First-principles data

We ran DD-r2SCANH on Ge2N2O (Cmc21) and found that its theoretical largest eigenvalue gap in the neighborhood of the Fermi level is 5.595 eV and its theoretical electronic gap between occupied and empty levels is 5.595 eV.

When the (110) surface of Cd2OS (Cmc21) (3.5 Å thin film) is calculated with HSE06 hybrid DFT, the electron affinity is 3.6 eV.

We ran r2SCAN meta-GGA on the (10-10) surface of TiPd2In (P63/mmc) (7.6 Å thin film) and found that its electronic density of states near the Fermi level (within about 0.2 eV) is 0.608 states/eV per atom.

When neutral interstitial niobium (Nb(i)) in AsNbO4 (P-1) (36-atom host supercell) is calculated with rVV10, the total magnetic moment per cell is 1 Bohr magnetons and the largest on-site spin moment is 0.472 Bohr magnetons.

When a (100)-oriented film of IrB (around 8 angstroms thick, outermost iridium swapped out for cobalt) is calculated with DFT (PBEsol), the mean nearest-neighbour distance is 1.949 Å, the vertical distance between the top and bottom atoms is 6.690 Å and the nearest-neighbour distance from a substitution site to the rest of the slab is 1.929 Å.

When K2AuI3Br2 (P-1) is calculated with r2SCAN+rVV10 (remark: doubtful), the m_e* is 0.11 m0.

When a neutral indium vacancy defect (Vac(In)) (site 6 of 6) in In6N5As (P3m1) (36-atom host supercell) is calculated with r2SCAN meta-GGA, the average displacement of first-nearest-neighbor atoms away from the defect site is 0.343 Å and the maximum atomic displacement in the host lattice is 0.634 Å.

We ran TM on a (0001)-oriented film of Ag3Cu (film thickness ~9 Å) and found that its electronic density of states near the Fermi level (within about 0.2 eV) is 0.228 states/eV per atom.

We ran DFT (PBEsol) on a (010)-oriented film of WIrRh (around 9 Å in thickness, indices relative to the ordered structure's axes, outermost Ir exchanged for Ru) and found that its electronic density of states near the Fermi level (within about 0.2 eV) is 1.173 states/eV per atom.

When Ti6C3SO (C2) is calculated with r2SCAN meta-GGA, the mass density is 4.684 g/cm3, the mean nearest-neighbour distance is 2.124 Å, the cell length a is 5.388 Å, the length of lattice vector b is 9.328 Å, the c lattice constant is 5.536 Å and the β (conventional cell) is 108.9 °.

When a scandium-on-hafnium substitution (Sc(Hf)) (3-fold site) in Hf5Co2Sb (Fmmm) (1 out of 20) is calculated with HSE12s, the electronic density of states near the Fermi level (within about 0.4 eV) is 0.732 states/eV per atom.

When a neutral palladium vacancy defect (Vac(Pd)) in Pd2AuBi4 (R-3m) (28-atom host supercell) is calculated with r2SCAN meta-GGA, the average displacement of first-nearest-neighbor atoms away from the defect site is -0.046 Å and the maximum atomic displacement in the host lattice is 0.135 Å.

When MnSi2 (I4/mmm) is calculated with r2SCAN meta-GGA, the E_f is -0.2 eV atom⁻¹.

We ran HSE06 hybrid DFT on the (110) surface of Rb3BAs2 (C2/c) (13.0 Å film) and found that its electron affinity is 1.3 eV.

We ran r2SCAN meta-GGA on the (100) surface of TaNb2CrN2 (P4/nmm) (6.1 Å thin film) and found that its mean nearest-neighbour distance is 2.055 Å, its film thickness (nucleus to nucleus) is 4.843 Å and its shortest interatomic contact is 1.948 Å.

We ran r2SCAN meta-GGA on neutral magnesium on the gallium site (Mg(Ga)) in InGaMgO4 (R3m) (vs. pure elements, 28 atoms/cell) and found that its E_f is 0.4 eV.